| formula | space group | case | theory | remark | result |
|---|---|---|---|---|---|
| thortveitite-type scandium pyrogermanate | - | B at an interstitial site (B<sub>i</sub>) | DFT-r2SCAN | with the framework broken | interstitial boron binding energy -1.69 eV |
| InGaN2 | Pmc21 | interstitial B | DFT-r2SCAN | may include the filling of a band | interstitial boron binding energy -2.82 eV |
| hafnium titanium nitride (HfTi<sub>3</sub>N<sub>2</sub>) | Amm2, #38 | B at an interstitial site (B<sub>i</sub>) | DFT-r2SCAN | - | interstitial boron binding energy -0.08 eV; ΔV<sub>rel</sub>(B_i) 5.5 Å3; Δμ<sub>tot</sub> of the cell upon incorporation of a single B atom 0.00 μ_B |
| iridium silicide (Ir<sub>3</sub>Si<sub>2</sub>) | P-3m1, #164 | B at an interstitial site (B<sub>i</sub>) | DFT-r2SCAN | sensitive to the k-mesh | interstitial boron binding energy -1.51 eV |
| Ti3N2 | R-3c | interstitial B | DFT-r2SCAN | - | interstitial boron binding energy -0.13 eV; ΔV<sub>rel</sub>(B_i) 5.1 Å3; Δμ<sub>tot</sub> of the cell upon incorporation of a single B atom 0.00 μ_B |
| tantalum germanide (Ta<sub>3</sub>Ge) | P4<sub>2</sub>/n, #86 | B at an interstitial site (B<sub>i</sub>) | DFT-r2SCAN | - | interstitial boron binding energy -0.02 eV; ΔV<sub>rel</sub>(B_i) 7.3 Å3; Δμ<sub>tot</sub> of the cell upon incorporation of a single B atom 0.00 μ_B |
| Sc3Ru2Zn | P4/mmm | interstitial B | DFT-r2SCAN | - | interstitial boron binding energy -0.43 eV; ΔV<sub>rel</sub>(B_i) 13.9 Å3; Δμ<sub>tot</sub> of the cell upon incorporation of a single B atom 0.00 μ_B |
| niobium vanadium carbide (Nb<sub>2</sub>V<sub>2</sub>C<sub>3</sub>) | C2/m, #12 | B at an interstitial site (B<sub>i</sub>) | DFT-r2SCAN | - | interstitial boron binding energy -0.82 eV; ΔV<sub>rel</sub>(B_i) 4.8 Å3; Δμ<sub>tot</sub> of the cell upon incorporation of a single B atom 0.00 μ_B |
| Ti4C3N | Pm-3m | interstitial B | DFT-r2SCAN | - | interstitial boron binding energy -2.69 eV; ΔV<sub>rel</sub>(B_i) 8.0 Å3; Δμ<sub>tot</sub> of the cell upon incorporation of a single B atom 0.00 μ_B |
| hafnium aluminum carbide (HfAl<sub>4</sub>C<sub>4</sub>) | P-3m1, #164 | B at an interstitial site (B<sub>i</sub>) | DFT-r2SCAN | - | interstitial boron binding energy 0.13 eV; ΔV<sub>rel</sub>(B_i) 1.2 Å3; Δμ<sub>tot</sub> of the cell upon incorporation of a single B atom 0.00 μ_B |
| titanium tantalum carbide (Ti<sub>2</sub>TaC<sub>2</sub>) | C2/c, #15 | B at an interstitial site (B<sub>i</sub>) | DFT-r2SCAN | - | interstitial boron binding energy 1.25 eV; ΔV<sub>rel</sub>(B_i) 3.5 Å3; Δμ<sub>tot</sub> of the cell upon incorporation of a single B atom 0.00 μ_B |
| Ti<sub>2</sub>InN MAX phase | - | B at an interstitial site (B<sub>i</sub>) | DFT-r2SCAN | - | interstitial boron binding energy -2.48 eV; ΔV<sub>rel</sub>(B_i) 10.1 Å3; Δμ<sub>tot</sub> of the cell upon incorporation of a single B atom 1.23 μ_B |
| anticotunnite magnesium silicide | - | B at an interstitial site (B<sub>i</sub>) | DFT-r2SCAN | - | interstitial boron binding energy -1.39 eV; ΔV<sub>rel</sub>(B_i) 6.6 Å3; Δμ<sub>tot</sub> of the cell upon incorporation of a single B atom 0.00 μ_B |
| palladium tin antimonide (Pd<sub>6</sub>SnSb) | P4/mmm, #123 | B at an interstitial site (B<sub>i</sub>) | DFT-r2SCAN | - | interstitial boron binding energy -0.39 eV; ΔV<sub>rel</sub>(B_i) 19.4 Å3; Δμ<sub>tot</sub> of the cell upon incorporation of a single B atom 0.00 μ_B |
| Ni5Si2 | Cccm | interstitial B | DFT-PBEsol | - | interstitial boron binding energy 0.22 eV; ΔV<sub>rel</sub>(B_i) 5.9 Å3; Δμ<sub>tot</sub> of the cell upon incorporation of a single B atom 0.00 μ_B |
| ZrSi2-type hafnium disilicide | - | B at an interstitial site (B<sub>i</sub>) | DFT-r2SCAN | - | interstitial boron binding energy -2.55 eV; ΔV<sub>rel</sub>(B_i) 12.8 Å3; Δμ<sub>tot</sub> of the cell upon incorporation of a single B atom 0.00 μ_B |
| Ca-Ni-Zn compound CaNi<sub>4</sub>Zn | P-6m2, #187 | B at an interstitial site (B<sub>i</sub>) | DFT-r2SCAN | - | interstitial boron binding energy -0.21 eV; ΔV<sub>rel</sub>(B_i) 17.9 Å3; Δμ<sub>tot</sub> of the cell upon incorporation of a single B atom -1.52 μ_B |
| Ti3SiN | Cmcm | interstitial B | DFT-r2SCAN | - | interstitial boron binding energy -1.45 eV; ΔV<sub>rel</sub>(B_i) 8.8 Å3; Δμ<sub>tot</sub> of the cell upon incorporation of a single B atom 0.00 μ_B |
| Ni<sub>2</sub>N (dinickel nitride) | P4/mmm, #123 | B at an interstitial site (B<sub>i</sub>) | DFT-r2SCAN | - | interstitial boron binding energy -0.95 eV; ΔV<sub>rel</sub>(B_i) 5.9 Å3; Δμ<sub>tot</sub> of the cell upon incorporation of a single B atom 0.00 μ_B |
| TaV5C4 | C2/m | interstitial B | DFT-r2SCAN | - | interstitial boron binding energy 0.94 eV; ΔV<sub>rel</sub>(B_i) 5.6 Å3; Δμ<sub>tot</sub> of the cell upon incorporation of a single B atom 0.00 μ_B |
| fluorite-type gadolinium dihydride | - | B at an interstitial site (B<sub>i</sub>) | DFT-r2SCAN | - | interstitial boron binding energy -2.20 eV; ΔV<sub>rel</sub>(B_i) 8.3 Å3; Δμ<sub>tot</sub> of the cell upon incorporation of a single B atom 0.00 μ_B |
| Zr7Pt10 | Cmce | interstitial B | DFT-r2SCAN | - | interstitial boron binding energy -0.41 eV; ΔV<sub>rel</sub>(B_i) 8.4 Å3; Δμ<sub>tot</sub> of the cell upon incorporation of a single B atom 0.00 μ_B |
| tantalum niobium carbide (Ta<sub>2</sub>NbC<sub>2</sub>) | C2/c, #15 | B at an interstitial site (B<sub>i</sub>) | DFT-r2SCAN | - | interstitial boron binding energy 1.30 eV; ΔV<sub>rel</sub>(B_i) 5.0 Å3; Δμ<sub>tot</sub> of the cell upon incorporation of a single B atom 0.00 μ_B |
| gadolinium tungsten oxide (Gd<sub>2</sub>WO<sub>6</sub>) | P2<sub>1</sub>2<sub>1</sub>2<sub>1</sub>, #19 | B at an interstitial site (B<sub>i</sub>) | DFT-r2SCAN | - | interstitial boron binding energy -1.45 eV; ΔV<sub>rel</sub>(B_i) 12.3 Å3; Δμ<sub>tot</sub> of the cell upon incorporation of a single B atom 1 μ_B |